Relaxed structures from a DFT study of a neutral Bi atom on Ge's site in clean Ge(001)-2×1

They can include metastable forms and reference structures, such as a clean host or a free molecule. Learned potentials proposed many of the starting structures, and made any amorphous part.

A slab (BiGe111H16), relaxed in r2SCAN+rVV10 with the first 32 atoms held:
128
Lattice="11.3144 0 0 0 11.3144 0 0 0 32.5" pbc="T T F"
H 3.415 0.586 6
H 9.072 0.586 6
H 5.071 2.242 6
H 10.728 2.242 6
H 0.586 3.415 6
H 6.244 3.415 6
H 2.242 5.071 6
H 7.899 5.071 6
H 3.415 6.244 6
H 9.072 6.244 6
H 5.071 7.899 6
H 10.728 7.899 6
H 0.586 9.072 6
H 6.244 9.072 6
H 2.242 10.728 6
H 7.899 10.728 6
Ge 4.243 1.414 7
Ge 9.9 1.414 7
Ge 1.414 4.243 7
Ge 7.072 4.243 7
Ge 4.243 7.072 7
Ge 9.9 7.072 7
Ge 1.414 9.9 7
Ge 7.072 9.9 7
Ge 0 0 8.414
Ge 5.657 0 8.414
Ge 2.829 2.829 8.414
Ge 8.486 2.829 8.414
Ge 0 5.657 8.414
Ge 5.657 5.657 8.414
Ge 2.829 8.486 8.414
Ge 8.486 8.486 8.414
Ge 1.414 1.413 9.819
Ge 7.071 1.417 9.824
Ge 4.245 4.242 9.824
Ge 9.898 4.244 9.817
Ge 1.415 7.073 9.826
Ge 7.072 7.069 9.816
Ge 4.242 9.9 9.819
Ge 9.901 9.9 9.826
Ge 8.487 0.006 11.235
Ge 5.655 2.826 11.241
Ge 11.308 2.827 11.221
Ge 2.835 5.659 11.235
Ge 8.488 5.66 11.228
Ge 0.002 8.488 11.243
Ge 5.656 8.48 11.221
Ge 2.827 11.313 11.23
Ge 1.409 4.238 12.626
Ge 7.077 4.248 12.644
Ge 7.066 9.894 12.626
Ge 4.236 1.407 12.651
Ge 9.908 1.418 12.651
Ge 4.247 7.079 12.651
Ge 9.896 7.068 12.651
Ge 1.42 9.906 12.656
Ge 2.802 2.82 14.049
Ge 0.012 5.651 14.049
Ge 8.484 8.502 14.05
Ge 5.644 11.282 14.049
Ge 0.009 0.011 14.072
Ge 8.489 2.837 14.06
Ge 5.67 5.666 14.06
Ge 2.834 8.491 14.072
Ge 7.084 1.374 15.43
Ge 4.208 4.262 15.43
Ge 1.416 1.416 15.513
Ge 9.936 4.226 15.477
Ge 1.414 7.071 15.467
Ge 7.06 7.113 15.478
Ge 4.238 9.896 15.514
Ge 9.904 9.905 15.468
Ge 5.53 2.701 16.752
Ge 8.614 5.784 16.821
Ge 0.008 2.829 16.95
Ge 2.819 5.655 16.884
Ge 0.015 8.501 16.878
Ge 2.815 11.301 16.945
Ge 8.484 11.306 16.884
Ge 5.657 8.494 16.95
Ge 9.913 1.352 18.326
Ge 1.437 4.268 18.339
Ge 4.182 7.082 18.326
Ge 1.39 9.878 18.342
Ge 7.094 9.925 18.339
Ge 4.235 1.405 18.354
Bi 7.047 4.218 18.362
Ge 9.962 7.132 18.356
Ge 5.707 0.04 19.765
Ge 2.839 2.851 19.76
Ge 0.058 5.703 19.767
Ge 2.793 8.48 19.768
Ge 8.503 8.515 19.759
Ge 11.28 11.25 19.775
Ge 8.612 2.669 19.914
Ge 5.466 5.749 19.917
Ge 1.402 1.399 21.092
Ge 9.963 4.272 21.142
Ge 7.071 7.1 21.135
Ge 4.256 9.917 21.089
Ge 7.074 1.386 21.335
Ge 4.173 4.205 21.338
Ge 1.43 7.091 21.292
Ge 9.879 9.877 21.292
Ge 0.034 2.822 22.517
Ge 8.477 5.649 22.488
Ge 5.654 8.519 22.507
Ge 2.83 11.313 22.472
Ge 11.309 8.481 22.748
Ge 5.654 2.826 22.761
Ge 2.801 5.663 22.781
Ge 8.488 11.285 22.781
Ge 4.255 1.256 24.071
Ge 10.054 1.385 24.081
Ge 1.262 4.27 24.129
Ge 7.047 4.387 24.08
Ge 9.912 6.918 24.075
Ge 4.391 7.056 24.077
Ge 6.918 9.922 24.12
Ge 1.392 10.051 24.062
Ge 2.126 2.125 24.835
Ge 9.183 3.52 24.818
Ge 7.773 7.772 24.829
Ge 3.525 9.191 24.826
Ge 0.455 0.439 25.678
Ge 10.831 5.204 25.69
Ge 6.099 6.1 25.676
Ge 5.186 10.873 25.698

A slab (BiGe111H16), relaxed in r2SCAN+rVV10 with the first 32 atoms held:
128
Lattice="11.3144 0 0 0 11.3144 0 0 0 32.5" pbc="T T F"
H 3.415 0.586 6
H 9.072 0.586 6
H 5.071 2.242 6
H 10.728 2.242 6
H 0.586 3.415 6
H 6.244 3.415 6
H 2.242 5.071 6
H 7.899 5.071 6
H 3.415 6.244 6
H 9.072 6.244 6
H 5.071 7.899 6
H 10.728 7.899 6
H 0.586 9.072 6
H 6.244 9.072 6
H 2.242 10.728 6
H 7.899 10.728 6
Ge 4.243 1.414 7
Ge 9.9 1.414 7
Ge 1.414 4.243 7
Ge 7.072 4.243 7
Ge 4.243 7.072 7
Ge 9.9 7.072 7
Ge 1.414 9.9 7
Ge 7.072 9.9 7
Ge 0 0 8.414
Ge 5.657 0 8.414
Ge 2.829 2.829 8.414
Ge 8.486 2.829 8.414
Ge 0 5.657 8.414
Ge 5.657 5.657 8.414
Ge 2.829 8.486 8.414
Ge 8.486 8.486 8.414
Ge 1.415 1.415 9.826
Ge 7.079 1.397 9.821
Ge 4.245 4.245 9.827
Ge 9.917 4.235 9.814
Ge 1.397 7.079 9.821
Ge 7.07 7.07 9.82
Ge 4.235 9.917 9.814
Ge 9.899 9.9 9.833
Ge 2.823 0.002 11.244
Ge 0.002 2.824 11.244
Ge 5.643 2.792 11.224
Ge 2.792 5.643 11.224
Ge 8.522 5.672 11.21
Ge 5.672 8.522 11.21
Ge 11.312 8.491 11.258
Ge 8.491 11.312 11.258
Ge 7.203 4.122 12.55
Ge 4.122 7.203 12.55
Ge 4.238 1.399 12.677
Ge 9.921 1.404 12.674
Ge 1.399 4.238 12.677
Ge 9.903 7.065 12.677
Ge 1.403 9.921 12.673
Ge 7.065 9.904 12.677
Ge 0.004 0.004 14.104
Ge 2.779 2.78 14.085
Ge 8.532 2.804 14.115
Bi 5.662 5.663 14.121
Ge 11.31 5.652 14.099
Ge 2.804 8.532 14.115
Ge 8.512 8.512 14.086
Ge 5.652 11.31 14.099
Ge 7.074 1.408 15.5
Ge 9.913 4.248 15.547
Ge 1.408 7.074 15.5
Ge 4.248 9.913 15.547
Ge 9.911 9.912 15.511
Ge 1.395 1.396 15.556
Ge 4.099 4.099 15.647
Ge 7.21 7.21 15.694
Ge 8.486 0.003 16.92
Ge 0.002 8.486 16.92
Ge 5.674 2.786 16.959
Ge 11.312 2.828 16.986
Ge 8.53 5.642 17.027
Ge 2.785 5.674 16.959
Ge 5.641 8.53 17.027
Ge 2.828 11.312 16.986
Ge 4.263 1.415 18.4
Ge 9.873 1.393 18.372
Ge 7.046 4.22 18.385
Ge 1.415 4.263 18.4
Ge 4.22 7.046 18.385
Ge 9.95 7.101 18.4
Ge 1.392 9.873 18.372
Ge 7.101 9.95 18.4
Ge 5.676 0.02 19.825
Ge 8.439 2.778 19.799
Ge 2.876 2.876 19.799
Ge 5.638 5.638 19.799
Ge 0.02 5.677 19.825
Ge 2.778 8.439 19.799
Ge 8.537 8.537 19.8
Ge 11.294 11.294 19.784
Ge 1.426 1.427 21.108
Ge 9.875 4.226 21.126
Ge 7.089 7.09 21.113
Ge 4.225 9.876 21.125
Ge 7.054 1.404 21.324
Ge 4.261 4.261 21.314
Ge 1.403 7.055 21.324
Ge 9.923 9.923 21.311
Ge 2.823 0.001 22.495
Ge 0 2.824 22.495
Ge 8.478 5.659 22.503
Ge 5.658 8.479 22.503
Ge 8.489 0.001 22.768
Ge 5.656 2.834 22.773
Ge 2.833 5.656 22.774
Ge 0.001 8.489 22.768
Ge 4.088 1.435 24.085
Ge 9.882 1.564 24.09
Ge 1.435 4.088 24.085
Ge 7.218 4.226 24.097
Ge 9.748 7.095 24.088
Ge 4.226 7.218 24.097
Ge 7.096 9.748 24.088
Ge 1.564 9.882 24.09
Ge 0.703 0.703 24.84
Ge 10.613 4.957 24.827
Ge 6.362 6.362 24.849
Ge 4.957 10.613 24.827
Ge 2.378 2.378 25.69
Ge 8.942 3.283 25.686
Ge 8.04 8.039 25.694
Ge 3.283 8.942 25.686

A slab (BiGe111H16), relaxed in r2SCAN+rVV10 with the first 32 atoms held:
128
Lattice="11.3144 0 0 0 11.3144 0 0 0 32.5" pbc="T T F"
H 3.415 0.586 6
H 9.072 0.586 6
H 5.071 2.242 6
H 10.728 2.242 6
H 0.586 3.415 6
H 6.244 3.415 6
H 2.242 5.071 6
H 7.899 5.071 6
H 3.415 6.244 6
H 9.072 6.244 6
H 5.071 7.899 6
H 10.728 7.899 6
H 0.586 9.072 6
H 6.244 9.072 6
H 2.242 10.728 6
H 7.899 10.728 6
Ge 4.243 1.414 7
Ge 9.9 1.414 7
Ge 1.414 4.243 7
Ge 7.072 4.243 7
Ge 4.243 7.072 7
Ge 9.9 7.072 7
Ge 1.414 9.9 7
Ge 7.072 9.9 7
Ge 0 0 8.414
Ge 5.657 0 8.414
Ge 2.829 2.829 8.414
Ge 8.486 2.829 8.414
Ge 0 5.657 8.414
Ge 5.657 5.657 8.414
Ge 2.829 8.486 8.414
Ge 8.486 8.486 8.414
Ge 1.415 1.415 9.826
Ge 7.079 1.397 9.821
Ge 4.244 4.244 9.827
Ge 9.917 4.235 9.814
Ge 1.397 7.079 9.821
Ge 7.07 7.07 9.82
Ge 4.235 9.917 9.814
Ge 9.899 9.899 9.833
Ge 2.824 0.002 11.244
Ge 0.002 2.824 11.244
Ge 5.642 2.792 11.223
Ge 2.792 5.643 11.223
Ge 8.522 5.672 11.21
Ge 5.672 8.522 11.21
Ge 11.312 8.491 11.258
Ge 8.491 11.312 11.258
Ge 7.203 4.121 12.55
Ge 4.121 7.203 12.55
Ge 4.238 1.399 12.677
Ge 9.922 1.404 12.673
Ge 1.399 4.238 12.677
Ge 9.903 7.066 12.678
Ge 1.404 9.922 12.673
Ge 7.065 9.904 12.678
Ge 0.012 0.012 14.104
Ge 2.787 2.788 14.085
Ge 8.527 2.799 14.115
Ge 11.305 5.648 14.099
Bi 5.673 5.673 14.12
Ge 2.799 8.527 14.115
Ge 8.519 8.519 14.087
Ge 5.647 11.305 14.1
Ge 7.068 1.403 15.5
Ge 9.908 4.243 15.547
Ge 1.402 7.069 15.5
Ge 4.243 9.908 15.547
Ge 9.92 9.92 15.511
Ge 1.404 1.404 15.556
Ge 4.108 4.109 15.644
Ge 7.218 7.219 15.698
Ge 8.488 0.004 16.919
Ge 0.004 8.489 16.919
Ge 2.829 0 16.986
Ge 0 2.83 16.986
Ge 5.675 2.788 16.958
Ge 8.532 5.643 17.028
Ge 2.787 5.676 16.958
Ge 5.643 8.533 17.028
Ge 4.266 1.416 18.399
Ge 9.877 1.393 18.372
Ge 7.046 4.223 18.385
Ge 1.416 4.266 18.399
Ge 4.223 7.046 18.385
Ge 9.953 7.102 18.4
Ge 1.393 9.877 18.372
Ge 7.102 9.954 18.4
Ge 5.709 0.053 19.83
Ge 2.849 2.849 19.794
Ge 8.47 2.81 19.794
Ge 5.61 5.61 19.804
Ge 0.053 5.709 19.83
Ge 2.809 8.47 19.794
Ge 8.51 8.51 19.794
Ge 11.267 11.268 19.79
Ge 1.397 1.399 21.11
Ge 9.909 4.26 21.124
Ge 7.059 7.06 21.112
Ge 4.259 9.91 21.124
Ge 7.097 1.446 21.325
Ge 4.223 4.223 21.315
Ge 1.446 7.097 21.325
Ge 9.885 9.885 21.31
Ge 2.827 0.003 22.495
Ge 0.002 2.829 22.496
Ge 8.48 5.661 22.502
Ge 5.66 8.482 22.501
Ge 8.492 0.004 22.768
Ge 5.66 2.837 22.775
Ge 2.837 5.66 22.775
Ge 0.004 8.492 22.768
Ge 4.265 1.265 24.085
Ge 10.057 1.395 24.091
Ge 1.266 4.264 24.085
Ge 7.05 4.402 24.099
Ge 9.923 6.924 24.085
Ge 4.403 7.049 24.099
Ge 6.925 9.923 24.085
Ge 1.396 10.056 24.091
Ge 2.13 2.129 24.836
Ge 9.19 3.533 24.832
Ge 7.791 7.79 24.841
Ge 3.534 9.189 24.832
Ge 0.456 0.456 25.694
Ge 10.865 5.207 25.683
Ge 6.118 6.117 25.705
Ge 5.208 10.864 25.683
